r2SCAN ΔSCF on r2SCAN+rVV10 geometries gives a C atom (in C2H6NSi; bonded to 3 H and N) of the adsorbed product of the step O-SiH(NMe2)2* → O-SiH(NMeCH2)* + HNMe2 (earlier: SiH(NMe2)3 binds at O-H and loses NMe2 as HNMe2) on α-cristobalite SiO2(101) with 4.9 single silanols per nm² (coverage 0.61 per nm²) (remark: not checked against measurements; the product may have lower forms) a core-level C 1s binding-energy shift (relative to C bonded to 3 H and N in gaseous SiH(NMe2)3) of 0.26 eV.